DFT results

GFN1-xTB (tight binding) run on SC16 gallium arsenide finished: Vickers hardness (empirical estimate) = 5.001 GPa, longitudinal speed of sound in a polycrystal = 4.242 km/s, transverse speed of sound in a polycrystal = 2.468 km/s, elastic Debye temperature = 290.5 K [observed: GaAs (F-43m): longitudinal speed of sound = 5.24 km/s, transverse speed of sound = 3.35 km/s (300 K); GaAs (cubic, F-43m): Knoop hardness = 750 kgf/mm² (298 K); GaAs (zinc blende, F-43m): Debye temperature = 360 K (calorimetric)]
GFN1-xTB (tight binding) run on diamond cubic Si in Fd-3m finished: Vickers hardness (empirical estimate) = 7.058 GPa, longitudinal speed of sound in a polycrystal = 8.304 km/s, transverse speed of sound in a polycrystal = 4.694 km/s, elastic Debye temperature = 554.9 K [observed: microindentation hardness = 11.27 GPa, longitudinal speed of sound = 8490 m/s, or 8.49 km/s (typical value), transverse speed of sound = 5.3 km/s (cubic), Debye temperature = 625 K (diamond type)]
GFN1-xTB (tight binding) run on zinc-blende gallium phosphide in #216 finished: Vickers hardness (empirical estimate) = 5.959 GPa, longitudinal speed of sound in a polycrystal = 5.718 km/s, transverse speed of sound in a polycrystal = 3.261 km/s, elastic Debye temperature = 382.0 K [observed: Knoop hardness = 945 kgf/mm² (sphalerite, 25 g load), longitudinal speed of sound = 6.32 km/s (298 K), transverse speed of sound = 3.75 km/s, Debye temperature = 460 K (zincblende, 300 K)]
PBE run on zinc-blende GaSb in F-43m finished: Vickers hardness (empirical estimate) = 4.276 GPa, longitudinal speed of sound in a polycrystal = 3.950 km/s, transverse speed of sound in a polycrystal = 2.313 km/s, elastic Debye temperature = 245.6 K [observed: Knoop hardness = 4.48 GPa (sphalerite, varies by 0.27 GPa with indenter orientation), longitudinal speed of sound = 4.3 km/s, transverse speed of sound = 2.52 km/s, Debye temperature = 270 K (sphalerite, at 80 K)]